Computed values

Formula  Space group  Case  Method  Remark  Result
Ba8Sb5Te  No. 82  121Sb Mössbauer spectrum  r²SCAN+rVV10  -  site-averaged isomer shift δ_IS (rel. to InSb) 0.93 mm/s
TiNiRhSn  No. 119  -  r2SCAN  -  on-site magnetic moment m_Ti 0.22 Bohr magnetons; on-site magnetic moment m_Ni 0.57 Bohr magnetons; on-site magnetic moment m_Rh 0.20 Bohr magnetons
Nb14VPt  No. 123  -  r2SCAN  -  total magnetic moment per atom 0.00 μB/atom
CdZnSe2  No. 31  -  r²SCAN+rVV10 shifted to the HSE06 gap  -  calculated absorption threshold measured from the band-gap energy 0.14 eV; direct absorption edge (α = 10 μm⁻¹) 3.42 eV; coefficient of direct absorption for 589 nm light 2.6 per μm; maximum theoretical PV efficiency for a 0.5-micrometer-thick absorber (direct absorption only) 22.3 %
KH2ICl8  No. 2  -  r²SCAN+rVV10  -  calculated minimum vertical band gap in the presence of SOC 2.08 eV
Lu2Ni12P7  No. 174  -  r2SCAN  -  average QTAIM atomic volume of Lu 12.9 Å3; average QTAIM atomic volume of Ni 10.5 Å3; average QTAIM atomic volume of P 14.3 Å3
Mg2NiSi  No. 194  -  r2SCAN  -  bulk elastic modulus 84 GPa
RbPuTe2  No. 166  -  r²SCAN+rVV10  -  E_VBM − E_VBM(opposite spin) 1.09 eV; opposite-spin CBM relative to the overall CBM 1.21 eV
SrCaZnP2  No. 36  -  r2SCAN  -  Ca quadrupolar coupling magnitude 2.86 MHz; highest Ca NQR frequency 0.614 MHz; EFG V_zz (Zn) 11.7 ×10²¹ V/m²; Zn quadrupolar asymmetry parameter η_Q 0.00; Zn quadrupolar coupling magnitude 34.6 MHz; highest Zn NQR frequency 10.4 MHz
La2FeC  No. 71  -  r²SCAN+rVV10  -  La 5d orbital occupancy per atom 2.1; centroid of the occupied La 5d PDOS (E_F = 0) -1.76 eV; La 4f orbital occupancy per atom 0.1; centroid of the occupied La 4f PDOS (E_F = 0) -1.82 eV; Fe 3d orbital occupancy per atom 6.6; centroid of the occupied Fe 3d PDOS (E_F = 0) -2.48 eV
TiVZn6  No. 187  -  r2SCAN  -  EFG V_zz (Ti) 3.08 ×10²¹ V/m²; Ti quadrupolar asymmetry parameter η_Q 0.09; Ti quadrupolar coupling magnitude 18.4 MHz; highest Ti NQR frequency 3.93 MHz; EFG V_zz (V) 0.48 ×10²¹ V/m²; V quadrupolar asymmetry parameter η_Q 0.03
Sc11Rh4Al9  Cmmm  -  r2SCAN  -  average volume per atom 18.7 Å³ per atom
Nd3Os2O10  No. 12  -  r2SCAN  4f levels left out  Fermi-level DOS including spin-orbit effects 0.22 per eV per atom
Y2Zn12Ga5  R-3m  -  r2SCAN  -  imaginary part of the dielectric constant due to interband transitions at 3 eV 20; imaginary part of the dielectric constant due to interband transitions at 5 eV 4.6
La4Ga3Si  No. 25  -  r2SCAN  -  single-crystal elastic constant C11 102 GPa; single-crystal elastic constant C12 29.8 GPa; single-crystal elastic constant C13 25.9 GPa; single-crystal elastic constant C22 95.1 GPa; single-crystal elastic constant C23 36.8 GPa; single-crystal elastic constant C33 95.3 GPa
Hf2CoIrSb2  No. 6  121Sb Mössbauer spectrum  r2SCAN  -  site-averaged isomer shift δ_IS (rel. to InSb) 2.97 mm/s
NiCuSi  No. 194  -  r2SCAN  -  imaginary part of the dielectric constant due to interband transitions at 3 eV 11; imaginary part of the dielectric constant due to interband transitions at 5 eV 8.5
MgZr2Rh4Zn  No. 166  -  r2SCAN  -  imaginary part of the dielectric constant due to interband transitions at 3 eV 12; imaginary part of the dielectric constant due to interband transitions at 5 eV 13
La10Ga3Ge3  No. 189  -  r2SCAN  -  Drude plasma energy ħΩ_p 1.50 eV; square root of the mean-square Fermi velocity 2.27 ×10⁵ m/s; ρλ 55.8 ×10⁻¹⁶ Ω m²; lowest plasma frequency ω_p 1.47 eV; plasma frequency along the direction where it is highest 1.58 eV; ρλ along the most favorable axis 50.4 ×10⁻¹⁶ Ω m²
V5Mo4Cr  No. 123  -  r2SCAN  -  on-site magnetic moment m_Cr 1.70 Bohr magnetons
La2CeYN4  P2/m  -  r2SCAN  -  average volume per atom 16.8 Å³ per atom
calcium vanadate fluorapatite (Ca5V3O12F)  -  -  r2SCAN  -  EFG V_zz (V) -2.27 ×10²¹ V/m²; V quadrupolar asymmetry parameter η_Q 0.90; V quadrupolar coupling magnitude 2.85 MHz; highest V NQR frequency 0.558 MHz; EFG V_zz (F) -2.34 ×10²¹ V/m²; F quadrupolar asymmetry parameter η_Q 0.00
Sc3Ag2In3  P-62m  -  r2SCAN  -  imaginary part of the dielectric constant due to interband transitions at 3 eV 13; imaginary part of the dielectric constant due to interband transitions at 5 eV 7.2
Sc6InS3  P21/m  -  r2SCAN  -  PDOS(E_F) of scandium 3d orbitals per eV per atom of Sc 0.78; PDOS(E_F) of indium 5s orbitals per eV per atom of In 0.017; PDOS(E_F) of indium 5p orbitals per eV per atom of In 0.23; PDOS(E_F) of sulfur 3p orbitals per eV per atom of S 0.036